Calculated properties

Task: estimate the r2SCAN with spin–orbit coupling result for C8H6CdCl2N4 in Cmcm.
Answer: S (undoped, 900 K) -276 μV K⁻¹

Task: estimate the r²SCAN result for AuV2 in C2/m.
Answer: zz component of the Au electric-field-gradient tensor in its principal axis system 17.5 ×10²¹ V/m², quadrupole asymmetry parameter for gold 0.53, magnitude of the Au quadrupole coupling constant 231 MHz and highest NQR transition frequency for Au 121 MHz